formula & symmetry & case & theory & work function [eV] \\
\hline
Sr$_{3}$Rh$_{4}$Zn$_{2}$(1 1 0) surface & C2/m, No. 12 & 8.0 Å thin film & r2SCAN meta-GGA & 3.0 \\
Co$_{3}$Pt$_{2}$Ni$_{4}$ & - & (100)-cut slab, ~11 Å thick, indexed on the ordered crystal's axes, outermost Ni replaced by Ru & r2SCAN meta-GGA & 4.6 \\
YAg$_{2}$Al(1 1 0) surface & Fm$\bar{3}$m, No. 225 & 7.1 Å thin film & DFT (PBEsol) & 3.7 \\
LaCoAl(1 0 0) surface & Pbcm, No. 57 & 5.6 Å thin film & r2SCAN meta-GGA & 2.1 \\
Sc$_{4}$AsSe$_{4}$(0 0 1) surface & I4/m, No. 87 & 10.8 Å thin film & BEEF-vdW & 4.1 \\
Mg$_{4}$PtPdGe$_{2}$ & - & (11$\bar{2}$0)-cut slab, thickness ≈ 9 Å, Hg substituted for the outermost Mg & MGGAC & 4.5 \\
Ta3W4Cr & P4/mmm & (110) surface, 6.7 Å film & HSE06 hybrid DFT & 4.9 \\
InSnBi & P3m1 & (11-20) surface, 8.5 Å film & DFT-LDA & 4.3 \\